DFT results

* the reaction CH3CH2OH* → CH3CHOH* + H* on Ru(0001) precovered with 1.3 PhEt per nm², 1.59 nm² cell, PhEt: ethylbenzene: RPBE//rev-vdW-DF2 Ea,rev (from separately adsorbed products) 1.11 eV
* amorphous InGaZnO4, In atom (bonded to 6 O; to 5 O without the defect; 2.58 Å from the defect) at interstitial H (charge +1; as a hydroxyl; nearest metals Zn at 2.5 Å, Zn at 2.5 Å, In at 2.6 Å, Zn at 2.7 Å and Ga at 3.1 Å): LAK on r²SCAN geometries (remark: such values missed their lab check, which had only other elements; a learned potential made the glass; includes a lasting rearrangement of the glass) ¹¹⁵In quadrupolar coupling constant C_Q -131 MHz
* gaseous GeMe2F2, name: difluorodimethylgermane: ωB97X-D3(BJ) central atom–ligand distance d(Ge–C) 1.925 Å, central atom–ligand distance d(Ge–F) 1.741 Å, C–Ge–C angle 121 deg, C–Ge–F angle 108 deg, F–Ge–F angle 104 deg
* oxygen at a Σ3 (110) twist grain boundary in body-centered cubic molybdenum, interstitial site, solute coverage 4.75 atoms/nm²: PBEsol + Landauer transport (remark: the same calculation in r2SCAN missed its lab check on pure metals' clean boundaries; may not be converged) solute contribution to the specific grain boundary resistance 0.365 fΩ m², area-specific resistance 1.11 fΩ m², average reflection probability R 57.0 %, Landauer conductance divided by cross-sectional area 0.5152 ×10¹⁵ S/m²
* exchange reaction MoF6(g) + TiCl4(g) → MoClF5(g) + TiCl3F(g): ωB97X-D3(BJ) (ωB97X-V for some structures) singlet TS entropy with respect to the isolated reactants (step 1 of 2, 298 K, 1 bar) -161.4 J/(mol K), zero-point energy contribution to the transition-state enthalpy relative to the separated reactants (singlet pathway, step 1 of 2) 4.4 kJ mol⁻¹
* diamond cubic Si, complex of N at an interstitial site and a substitutional Sb dopant, charge +1, spin 1/2, about Cs symmetry, nucleus: Sb with 4 Si at 2.57 to 2.67 Å, part of the defect, 3.32 Å from the atom with the most spin: PBEsol on HSE06 geometries (remark: sensitive to the k-mesh; the isotropic part lacks core polarization; in a test radical the isotropic part was over 25% off the all-electron value) isotropic ¹²¹Sb hyperfine coupling constant 618 MHz, axial component (A∥ − A_iso)/2 of the antimony-121 hyperfine tensor -13.2 MHz
* gas-phase dissociation SnH3(NHMe)⁺ → SnH3⁺ + NHMe: ωB97M-V//ωB97X-D3(BJ) (remark: not checked against measurements) reaction energy for dissociation at 0 K 2.39 eV
* thermal ALD of RuAl on Al-terminated RuAl(100) from [RuCl2(CO)3]2, then Al(C2H5)3, doses: 10 Pa for 2 s then 100 Pa for 10 s, with 5 s purges: a mean-field microkinetic model on rev-vdW-DF2 (worse than guessing on published processes) (remark: this model missed its lab check; growth from the precursor alone may be false; the model has no sink for the precursor's carbon, so any that stays limits growth; unlimited, CVD-like growth from an endless supply of gas, off the film's composition, with solid C favoured; the co-reactant alone keeps depositing its own metal) net Al GPC at 400 °C 10000 atoms/nm², net Ru GPC at 400 °C 0.16 atoms/nm²
* an isolated pair of neutral Cd and Sb atoms, lowest electronic state found, the interaction energy over the bare nuclei's repulsion: scalar-relativistic r²SCAN (remark: not checked against measurements) screening function Φ(R = 2.4 Å) 2.9e-05, screening function Φ(R = 2.6 Å) -9.52e-06, screening function Φ(R = 2.8 Å) -2.57e-05
* hydroxylated α-Al2O3(0001) (15.3 bridging OH/nm²), band of the O-H stretch of hydrogen-bonded OH bonded to two Al (the lower in wavenumber of 2 such; one mode per cell) at the reacting site after the step O-H* + Hf(OMe)4 → O-Hf(OMe)3* + MeOH, cell covering 1.4 square nanometres: rev-vdW-DF2 (remark: not checked against measurements; the product may have lower forms) IIR per cell (E ⊥ surface) 270 km/mol
* gaseous ZrCl3(NEt2), name: trichloro(diethylamido)zirconium: ωB97M-V without VV10//ωB97X-D3(BJ) (remark: not checked against measurements) mean static electronic polarizability volume α′ 21.1 Å^3
* cubic (B1) Al0.67Sc0.33N with 12.5% Mg on the cation sublattice and 4.17% compensating vacancies on the N sublattice, fully relaxed, single Al26Sc16Mg6N46 SQS: HSE06 on r²SCAN+rVV10 geometries (remark: this method missed its lab check) calculated VBM–CBM gap (counting any defect levels) 1.96 eV